Calculated properties

- CeZn2Ga2 in I4/mmm: DFT-r2SCAN principal EFG component V_zz at the Zn site -0.76 ×10²¹ V/m², EFG asymmetry (Zn) 0.02, Zn quadrupolar coupling magnitude 2.24 MHz, maximum zinc nuclear quadrupole resonance (NQR) frequency 0.672 MHz, principal EFG component V_zz at the Ga site -7.18 ×10²¹ V/m², EFG asymmetry (Ga) 0.00
- Ni4ZrHf2As4 in Pm: DFT-r2SCAN principal EFG component V_zz at the Zr site 6.10 ×10²¹ V/m², EFG asymmetry (Zr) 0.98, Zr quadrupolar coupling magnitude 25.9 MHz, maximum zirconium nuclear quadrupole resonance (NQR) frequency 6.88 MHz